{"compound": "Ag3InGa2Se6", "space_group": "I-4, no. 82", "method": "HSE06 + SOC", "undoped Seebeck coefficient with scattering by density of states (900 K) [μV/K]": -671}
{"compound": "HfP2O7", "space_group": "Pa-3, no. 205", "method": "r2SCAN", "remark": "has imaginary modes; without LO-TO splitting", "top optical phonon [cm-1]": 1294}